Computed values

crystal & space group & system & method & remark & highest zone-center phonon [cm-1] \\
\hline
LiVOsPb & #216 & - & PET-MAD-S 1.6 (machine-learned potential) & without LO-TO splitting & 381 \\
Na2Mg2PBi & #99 & - & DFT (PBEsol) & without LO-TO splitting & 306 \\
MgHfIrAl & #216 & - & DFT (LDA) & without LO-TO splitting & 354 \\
MgPt2In & #139 & +3% (001) biaxial strain, out-of-plane dimension fixed & hybrid DFT (HSE06) & without LO-TO splitting & 256 \\
RbHgAlF6 & #149 & - & DFT (r2SCAN) & without LO-TO splitting & 561 \\
NbCrCo & Imma & at 6 GPa & DFT (r2SCAN) & without LO-TO splitting & 345 \\
K3NbSeTe3 & #160 & - & DFT (r2SCAN) & without LO-TO splitting & 315 \\
barium metatantalate & #123 & with the lattice vectors of SrTa2O6 & hybrid DFT (HSE06) & without LO-TO splitting & 954 \\
ordered Hf0.25Zr0.75GaSb & #107 & - & DFT (PBEsol) & without LO-TO splitting & 223 \\
Ag3VSe4 & #215 & - & PET-MAD-S 1.6+D3(BJ) (machine-learned potential) & without LO-TO splitting & 310 \\
AgCd2InSe4 & I-42m & - & DFT (r2SCAN) & without LO-TO splitting & 204 \\
Sn6SSeTe4 & #156 & - & rVV10 & without LO-TO splitting & 181 \\
Mg3Cu2Tl & #123 & - & DFT (r2SCAN) & doubtful: the k-mesh, or the interpolation on it, may be too coarse; without LO-TO splitting & 270 \\
In2Al2N3As & #6 & - & DFT (PBEsol) & without LO-TO splitting & 624 \\
CaCuPtSi2 & #119 & (001)-plane biaxial strain: -1.2% & HSEsol & without LO-TO splitting & 416 \\
CsRbCaH4 & #107 & - & PET-OMAD-S+D3(BJ) (machine-learned potential) & without LO-TO splitting & 1215 \\